GaAl2As3 (space group I-4m2), on the lattice of GaAl2P3 by PBEsol -> average nearest-neighbour interatomic distance 2.364 Å, mean distance d_avg of the 4 nearest atoms from the As site 2.365 Å
Sr2ScNbO6 (space group Amm2), -1.5% biaxial strain in the (010) plane by WC -> volume per atom 13.0 Å³/atom